Calculated properties

Formula & Theory & Result \\
\hline
W Σ3(112) GB (3× cell, F_i at site 1, Si_i at site 3, P_W at the compressed site) & r²SCAN & ΔE$_{seg}$ per defect -0.2 eV; volume expansion per unit boundary area 1.04 Å \\
Σ7(123) grain boundary in Ir with P at interstitial site 2 and C at interstitial site 3 & r²SCAN & ΔE$_{seg}$ per defect -1.41 eV; grain boundary energy -0.11 J m-2; volume expansion per unit boundary area 1.19 Å; resistance-area product 1.033 fΩ m² \\